At the r²SCAN+U level, NiSn3(PO4)4 (space group Pm) shows a mean Bader basin volume (Ni) of 10.0 Å³, a mean Bader basin volume (Sn) of 12.8 Å³, a mean Bader basin volume (P) of 2.8 Å³ and a mean Bader basin volume (O) of 15.1 Å³. According to DFT-HSE06, NaVTcS3 (space group P-1) has a calculated least direct gap of 0.94 eV. At the DFT-r2SCAN level, Zn3AgSr2 (space group Fmmm, orthorhombic) shows a mean Bader charge (Sr) of 1.36 e, a mean Bader charge (Ag) of -0.94 e and a mean Bader charge (Zn) of -0.60 e. According to r²SCAN+U, NbNiMg30O32 (space group P4/mmm, tetragonal) has an electron density of states mass of 12 m_e, an effective density of conduction states at 300 K of 1e+21 per cm³, a distance to the next conduction band of its spin of 0.04 eV, a distance to the conduction bottom of the other spin of 0.74 eV, a hole density of states mass of 21 m_e and an effective density of valence states at 300 K of 2.5e+21 per cm³. At the r²SCAN+rVV10 shifted to the HSE06 gap level, ScAgTl2Cl6 (space group R-3, rhombohedral) shows an onset of direct absorption at 1 per μm of 4.66 eV, a calculated onset above band gap of 0.09 eV, an onset of direct absorption at 10 per μm of 4.80 eV, a direct absorption at 589 nm of 0.00 per μm and an efficiency of an ideal solar cell 0.5 μm thick by direct absorption of 0.0 %. According to r²SCAN shifted to the HSE06 gap, PdZn2F8 (space group C2/m, monoclinic) has an onset of direct absorption at 1 per μm of 3.86 eV, a calculated onset above band gap of 0.14 eV, an onset of direct absorption at 10 per μm of 4.08 eV, a direct absorption at 589 nm of 0.00 per μm and an efficiency of an ideal solar cell 0.5 μm thick by direct absorption of 0.1 %. According to DFT-r2SCAN, In12AgLa3 (space group P4/mmm, tetragonal) has a nearest neighbours (Ag–In) of 3.12 Å, a nearest neighbours (In–In) of 3.12 Å and a nearest neighbours (La–In) of 3.33 Å. According to DFT-r2SCAN, Pd5RhMg6 (space group Cmmm, orthorhombic) has a shear modulus of 34.1 GPa, a Young's modulus of 92.7 GPa, a Poisson ratio of 0.36, a density of 7.00 g/cm³, a hydrostatic bulk modulus of 108 GPa and a universal anisotropy index of 4.5.